With DFT-r2SCAN, we obtain for IrSn4 (Ccce) (-1.2% biaxial strain in the (010) plane) (remark: doubtful) a DOS within ~0.2 eV of EF of 0.327 states/eV per atom.

With r2SCAN+rVV10, we obtain for Mn2CoS2O4 (Cm) (-0.8% uniaxial strain along [010]) a DOS within ~0.2 eV of EF of 0.262 states/eV per atom, a spin polarization near EF of -43.88 %, a largest local spin magnetic moment μ_spin of 2.725 μ_B, a strain-induced change in total energy of 0.448 meV per atom and a uniaxial tensile stress (negative in compression) of -1.565 GPa.